| Compound | Case | Method | Remark | ΔE relative to the polar Pca2_1 film [meV per formula unit] |
|---|---|---|---|---|
| P42/nmc tetragonal ZrO2, Nd on 6.25% of cation sites, compensating O vacancies on 1.56% of O sites | in-plane lattice fixed to the polar phase's (001) plane at -2% biaxial strain, most stable orientation of this phase, one Zr30Nd2O63 special quasirandom structure | HSE06 on r2SCAN+rVV10 geometries | the same calculation in r2SCAN+rVV10 missed its lab check | -4.3 |
| Hf0.5Zr0.5O2 + 6.25 at.% Lu (cation basis), orthorhombic Pbca, antipolar, with 1.56% of O sites empty to balance the dopant charge | in-plane lattice fixed to the polar phase's (001) plane at +2% biaxial strain, most stable orientation of this phase, one Hf15Zr15Lu2O63 special quasirandom structure | HSE06 on r2SCAN+rVV10 geometries | not checked against measurements | -12.7 |
| monoclinic (P21/c) HfO2 with Sc on 6.25% of the cation sites and compensating vacancies on 1.56% of the O sites | clamped to the polar phase's (111) plane at -1% biaxial strain, in its own lowest orientation, one quasi-random Hf30Sc2O63 cell | HSE06 on r2SCAN+rVV10 geometries | not checked against measurements; the monoclinic phase is strongly distorted | -6.8 |
| tetragonal (P42/nmc) HfO2 with Ce on 12.5% of the cation sites | clamped to the polar phase's (001) plane at +2% biaxial strain, in its own lowest orientation, one quasi-random Hf28Ce4O64 cell | GGA-PBEsol | the same calculation in r2SCAN+rVV10 missed its lab check; the tetragonal cell is distorted, and is tetragonal only on average | -11.9 |
| tetragonal polymorph of ZrO2 (P42/nmc) with titanium replacing 12.5% of the host cations | in-plane lattice fixed to the polar phase's (111) plane at +2% biaxial strain, most stable orientation of this phase, one Zr28Ti4O64 special quasirandom structure | r²SCAN | the same calculation in r2SCAN+rVV10 missed its lab check; the polar phase is strongly distorted; the tetragonal cell is distorted, and is tetragonal only on average | -1.8 |
| Pca2₁ HfO2 with 6.25% Ce on the cation sites | in-plane lattice fixed to the polar phase's (001) plane at +1% biaxial strain, most stable orientation of this phase, one Hf30Ce2O64 special quasirandom structure | r²SCAN | not checked against measurements | -5.0 |
| La,Nb co-doped antipolar orthorhombic Pbca HfO2 with 6.25% La and 6.25% Nb on the cation sites | in-plane lattice fixed to the polar phase's (001) plane at -2% biaxial strain, most stable orientation of this phase, one Hf28La2Nb2O64 special quasirandom structure | GGA-PBEsol | not checked against measurements | -41.8 |
| tetragonal (P42/nmc) HfO2 with La on 6.25% of the cation sites and compensating vacancies on 1.56% of the O sites | clamped to the polar phase's (111) plane at -1% biaxial strain, in its own lowest orientation, one quasi-random Hf30La2O63 cell | DFT-LDA | the same calculation in r2SCAN+rVV10 missed its lab check; the tetragonal cell is distorted, and is tetragonal only on average | 16.7 |
| P42/nmc tetragonal ZrO2, Al on 12.5% of cation sites, compensating O vacancies on 3.12% of O sites | in-plane lattice fixed to the polar phase's (111) plane at 0% biaxial strain, most stable orientation of this phase, one Zr28Al4O62 special quasirandom structure | DFT-LDA | the same calculation in r2SCAN+rVV10 missed its lab check; the polar phase is strongly distorted; the tetragonal cell is distorted, and is tetragonal only on average | -38.3 |
| non-polar orthorhombic (Pbcn) Hf0.5Zr0.5O2 with Y on 6.25% of the cation sites and Ta on 6.25% of the cation sites | clamped to the polar phase's (001) plane at 0% biaxial strain, in its own lowest orientation, one quasi-random Hf14Zr14Y2Ta2O64 cell | r²SCAN | not checked against measurements | 54.5 |